Compound & Space group & System & Functional & Huang-Rhys factor of the defect & Acceptor-related photoluminescence bandwidth (room temperature) [eV] \\
\hline
AlSi$_{38}$BC$_{38}$N$_2$ & Pm, monoclinic & $\mathrm{Sc_{Si}}$ center & r2SCAN meta-GGA & 1.7 & 0.39 \\